Computed values

Crystal	Symmetry	Functional	Result
PdV₃S₆	P1̄, no. 2	r2SCAN	Pd 4d PDOS per atom integrated over occupied states 8.8; mean energy of the filled palladium 4d states measured from the Fermi level -3.55 eV; V 3d PDOS per atom integrated over occupied states 3.7; mean energy of the filled vanadium 3d states measured from the Fermi level -2.40 eV; S 3p PDOS per atom integrated over occupied states 4.6; mean energy of the filled sulfur 3p states measured from the Fermi level -3.74 eV
CaRh₂GaSn	P4/nmm, no. 129	r2SCAN	closest Rh–Ga contact distance 2.46 Å; closest Rh–Sn contact distance 2.64 Å; closest Ca–Rh contact distance 3.14 Å
Ba₃Ta₂S₈	P2/m, no. 10	r2SCAN+rVV10	m*_h,b 0.60 mₑ; hole effective mass at 7° from the a axis 1.1 mₑ; m_h* (7° from c*) 2.5 mₑ
Sr₂MnO₄	P2₁/c, no. 14	r2SCAN+U	ΔE_f -2.58 eV/atom
YMgPd₄Ga₂	R3̄m, no. 166	r2SCAN	ΔE_f -0.76 eV/atom
CrGa₂	P4/mmm, no. 123	r2SCAN	average volume per atom 17.1 Å3/atom
Sc₂AlSn₂	Immm, no. 71	r2SCAN	Sc 3d PDOS per atom integrated over occupied states 1.9; mean energy of the filled scandium 3d states measured from the Fermi level -1.43 eV; Al 3p PDOS per atom integrated over occupied states 2.3; mean energy of the filled aluminum 3p states measured from the Fermi level -3.38 eV; Sn 5s PDOS per atom integrated over occupied states 1.3; mean energy of the filled tin 5s states measured from the Fermi level -7.73 eV
ordered SrSn₀.₅Si₀.₅	Amm2, no. 38	r2SCAN	bulk elastic modulus 41 GPa